Q: What does r2SCAN-D4//ωB97X-D3(BJ) give for the gas-phase dissociative ionization e⁻ + AlF3(thf) → AlF3⁺ + THF + 2 e⁻ (thf: tetrahydrofuran) (remark: not checked against measurements)?
A: The thermochemical threshold E_th(0 K) is 15.46 eV.